At the PBEsol on r2SCAN+rVV10 geometries level, Si in place of Hf at the head-to-tail 90° domain wall on (011) in polar orthorhombic (Pca21) HfO2 (a twin that exchanges b and c, by the operation (a,c,b), charge 0, defect at (0.5, 0.5, 0) of the non-polar parent's cell, one defect per 74 Å² of wall) (remark: not checked against measurements) shows an energy difference between the two domains (absolute value) of 0.021 eV.
At the LDA on r2SCAN+rVV10 geometries level, Ti in place of Hf at the 180° domain wall on (100) in polar orthorhombic (Pca21) HfO2 (with the tetragonal pattern kept and the polar layers in register, charge 0, defect at (0, 0, 0) of the non-polar parent's cell, one defect per 51 Å² of wall) (remark: not checked against measurements) shows an energy difference between the two domains (absolute value) of 0.001 eV.
According to HSE06 on r2SCAN+rVV10 geometries, the O vacancy paired with Y replacing Hf at a head-to-tail 90° domain wall parallel to (011) in the ferroelectric o-phase (Pca21) of HfO$_{2}$ (a twin that exchanges b and c, by the operation (a,c,b), charge +1, defect at (0, 0, 0) and (0.25, -0.25, -0.25) of the non-polar parent's cell, 3-fold O site, one defect per 74 Å² of wall) (remark: not checked against measurements; the periodic cell distorts the wall's potential step; uncorrected for its images' field, which can attract the wall) has an energy difference between the two domains (absolute value) of 0.002 eV.
According to r2SCAN+rVV10, an interstitial O at the 180° domain wall on (010) in polar orthorhombic (Pca21) HfO2 (with the tetragonal pattern reversed and the polar layers in register, which is locally Pbca, charge -2, defect at (0, 0, 0.5) of the non-polar parent's cell, one defect per 53 Å² of wall) (remark: not checked against measurements; the defect partly reverses its neighbours; the defect changes its form as the wall passes; uncorrected for its images' field, which can attract the wall) has an energy difference between the two domains (absolute value) of 0.000 eV.
At the PBEsol on r2SCAN+rVV10 geometries level, La in place of Hf at the 180° domain wall on (010) in polar orthorhombic (Pca21) Hf0.5Zr0.5O2 (with the tetragonal pattern kept and the polar layers in register, cations ordered in planes that alternate along c, charge -1, defect at (0, 0, 0) of the non-polar parent's cell, one defect per 53 Å² of wall) (remark: not checked against measurements; uncorrected for its images' field, which can attract the wall) shows an energy difference between the two domains (absolute value) of 0.000 eV.
At the r2SCAN on r2SCAN+rVV10 geometries level, Y in place of Hf paired with a vacancy of O at the 180° domain wall on (100) in polar orthorhombic (Pca21) Hf0.5Zr0.5O2 (with the tetragonal pattern reversed and the polar layers in register, cations ordered in planes that alternate along c, charge +1, defect at (0, 0, 0) and (-0.25, -0.25, -0.25) of the non-polar parent's cell, 3-fold O site, one defect per 51 Å² of wall) (remark: not checked against measurements; uncorrected for its images' field, which can attract the wall; the defect changes its form as the wall passes) shows an energy difference between the two domains (absolute value) of 0.761 eV.
At the PBEsol on r2SCAN+rVV10 geometries level, substitutional N_O defect at the (100) 180° domain wall of Pca2_1 Hf$_{0.5}$Zr$_{0.5}$O$_{2}$ (with the tetragonal pattern kept and the polar layers in register, cations ordered in planes that alternate along c, charge -1, defect at (0.25, 0.25, 0.25) of the non-polar parent's cell, 4-fold O site, one defect per 51 Å² of wall) (remark: not checked against measurements; uncorrected for its images' field, which can attract the wall) shows an energy difference between the two domains (absolute value) of 0.017 eV.
According to LDA on r2SCAN+rVV10 geometries, substitutional Al_Hf defect at the (010) 180° domain wall of Pca2_1 HfO$_{2}$ (with the tetragonal pattern kept and the polar layers in register, charge -1, defect at (0, 0, 0) of the non-polar parent's cell, one defect per 53 Å² of wall) (remark: not checked against measurements; uncorrected for its images' field, which can attract the wall) has an energy difference between the two domains (absolute value) of 0.001 eV.
At the HSE06 on r2SCAN+rVV10 geometries level, an Y_Zr–V_O pair at the 180° domain wall lying in the (100) plane of the polar o-phase (Pca2₁) of ZrO$_{2}$ (with the tetragonal pattern reversed and the polar layers in register, charge +1, defect at (0, 0, 0) and (0.25, -0.25, -0.25) of the non-polar parent's cell, 3-fold O site, one defect per 51 Å² of wall) (remark: not checked against measurements; uncorrected for its images' field, which can attract the wall) shows an energy difference between the two domains (absolute value) of 0.082 eV.
At the r2SCAN+rVV10 level, Sr on the Al site at the 180° domain boundary on the (10-10) plane in wurtzite AlN (the zigzag inversion boundary IDB*, charge -1, one defect per 93 Å² of wall) (remark: not checked against measurements; uncorrected for its images' field, which can attract the wall) shows an energy difference between the two domains (absolute value) of 0.000 eV.
At the r2SCAN on r2SCAN+rVV10 geometries level, substitutional Mg_Hf defect at the (010) 180° domain wall of Pca2_1 Hf$_{0.5}$Zr$_{0.5}$O$_{2}$ (with the tetragonal pattern kept and the polar layers in register, cations ordered in planes that alternate along c, charge -2, defect at (0, 0, 0) of the non-polar parent's cell, one defect per 53 Å² of wall) (remark: not checked against measurements; uncorrected for its images' field, which can attract the wall) shows an energy difference between the two domains (absolute value) of 0.002 eV.
At the PBEsol on r2SCAN+rVV10 geometries level, an La_Hf–V_O pair at the 180° domain wall lying in the (100) plane of the polar o-phase (Pca2₁) of HfO$_{2}$ (with the tetragonal pattern reversed and the polar layers in register, charge +1, defect at (0, 0, 0) and (0.25, -0.25, -0.25) of the non-polar parent's cell, 3-fold O site, one defect per 51 Å² of wall) (remark: not checked against measurements; uncorrected for its images' field, which can attract the wall) shows an energy difference between the two domains (absolute value) of 0.208 eV.
According to HSE06 on r2SCAN+rVV10 geometries, a missing O atom at the (100) 180° domain wall of ferroelectric orthorhombic Hf$_{0.5}$Zr$_{0.5}$O$_{2}$ (space group Pca2₁) (with the tetragonal pattern reversed and the polar layers in register, cations ordered in planes that alternate along c, charge +2, defect at (0.25, 0.75, 0.25) of the non-polar parent's cell, 3-fold O site, one defect per 51 Å² of wall) (remark: not checked against measurements; uncorrected for its images' field, which can attract the wall) has an energy difference between the two domains (absolute value) of 0.012 eV.
At the r2SCAN+rVV10 level, N_O at the head-to-tail 90° (011) DW in o-HfO$_{2}$ (Pca21) (a twin that exchanges b and c, by the operation (a,c,b), charge -1, defect at (0.25, 0.75, 0.25) of the non-polar parent's cell, O site 3-fold in one domain and 4-fold in the other, one defect per 74 Å² of wall) (remark: not checked against measurements; the periodic cell distorts the wall's potential step; uncorrected for its images' field, which can attract the wall) shows an energy difference between the two domains (absolute value) of 0.355 eV.
According to PBEsol on r2SCAN+rVV10 geometries, Si in place of Zr at the 180° domain wall on (100) in polar orthorhombic (Pca21) ZrO2 (with the tetragonal pattern reversed and the polar layers in register, charge 0, defect at (0, 0, 0) of the non-polar parent's cell, one defect per 51 Å² of wall) (remark: not checked against measurements; the defect partly reverses its neighbours; the two domains differ here, though by symmetry they shouldn't) has an energy difference between the two domains (absolute value) of 0.026 eV.
At the PBEsol on r2SCAN+rVV10 geometries level, Y in place of Al at the 180° domain wall on (21-30) in wurtzite AlN (an IDB* with a kink every 2½ cells, whose step moves those kinks, at -2% biaxial strain across the polar axis, charge 0, one defect per 81 Å² of wall) (remark: not checked against measurements) shows an energy difference between the two domains (absolute value) of 0.000 eV.
At the r2SCAN on r2SCAN+rVV10 geometries level, an Al_Hf–V_O pair at the 180° domain wall lying in the (110) plane of the polar o-phase (Pca2₁) of Hf$_{0.5}$Zr$_{0.5}$O$_{2}$ (with the tetragonal pattern reversed and the polar layers in register, cations ordered in planes that alternate along c, charge +1, defect at (0, 0, 0) and (0.25, -0.25, -0.25) of the non-polar parent's cell, 3-fold O site, one defect per 74 Å² of wall) (remark: not checked against measurements; uncorrected for its images' field, which can attract the wall; the defect changes its form as the wall passes) shows an energy difference between the two domains (absolute value) of 0.595 eV.
According to r2SCAN on r2SCAN+rVV10 geometries, substitutional La_Zr defect at the (100) 180° domain wall of Pca2_1 ZrO$_{2}$ (with the tetragonal pattern kept and the polar layers in register, charge -1, defect at (0, 0, 0) of the non-polar parent's cell, one defect per 51 Å² of wall) (remark: not checked against measurements; uncorrected for its images' field, which can attract the wall) has an energy difference between the two domains (absolute value) of 0.007 eV.
At the r2SCAN+rVV10 level, an Al_Zr–V_O pair at the 180° domain wall lying in the (100) plane of the polar o-phase (Pca2₁) of ZrO$_{2}$ (with the tetragonal pattern kept and the polar layers in register, charge +1, defect at (0, 0, 0) and (0.25, -0.25, 0.25) of the non-polar parent's cell, 3-fold O site, one defect per 51 Å² of wall) (remark: not checked against measurements; the defect partly reverses its neighbours; uncorrected for its images' field, which can attract the wall) shows an energy difference between the two domains (absolute value) of 0.284 eV.
According to LDA on r2SCAN+rVV10 geometries, the Ta_Li defect at the (11-20) 180° domain wall in R3c LiNbO$_{3}$ (the Y wall, charge +4, defect at (0.25, 0.25, 0.25) of the non-polar parent's rhombohedral cell, one defect per 82 Å² of wall) (remark: not checked against measurements; uncorrected for its images' field, which can attract the wall) has an energy difference between the two domains (absolute value) of 0.004 eV.
At the r2SCAN on r2SCAN+rVV10 geometries level, a proton bound to O at the 180° domain wall on (11-20) in R3c LiTaO3 (the Y wall, charge +1, defect at (0.25, 0.625, 0.875) of the non-polar parent's rhombohedral cell, one defect per 81 Å² of wall) (remark: not checked against measurements; uncorrected for its images' field, which can attract the wall) shows an energy difference between the two domains (absolute value) of 0.006 eV.
At the PBEsol on r2SCAN+rVV10 geometries level, substitutional Gd_Hf defect at the (010) 180° domain wall of Pca2_1 Hf$_{0.5}$Zr$_{0.5}$O$_{2}$ (with the tetragonal pattern kept and the polar layers in register, cations ordered in planes that alternate along c, charge -1, defect at (0, 0, 0) of the non-polar parent's cell, one defect per 53 Å² of wall) (remark: not checked against measurements; uncorrected for its images' field, which can attract the wall) shows an energy difference between the two domains (absolute value) of 0.000 eV.
At the r2SCAN+rVV10 level, As on the N site at the 180° domain boundary on the (10-10) plane in wurtzite AlN (the zigzag inversion boundary IDB*, charge 0, one defect per 185 Å² of wall) (remark: not checked against measurements) shows an energy difference between the two domains (absolute value) of 0.000 eV.
At the HSE06 on r2SCAN+rVV10 geometries level, S in place of N at the 180° domain wall on (10-10) in wurtzite AlN (the zigzag inversion boundary IDB*, charge +1, one defect per 93 Å² of wall) (remark: not checked against measurements; uncorrected for its images' field, which can attract the wall) shows an energy difference between the two domains (absolute value) of 0.000 eV.